First-principles data

Formula & Space group & Case & Theory & Result \\
\hline
rhombohedral SrCO$_3$ & R3m & - & MS0 & directionally averaged hole effective mass (harmonic mean) 1.960 m₀ \\
MoGeO2 & R-3m & -1% uniaxial strain along [11-20] & SevenNet-0 (machine-learned potential) & min. optical phonon freq. at Γ (imag. as negative) 66.13 1/cm \\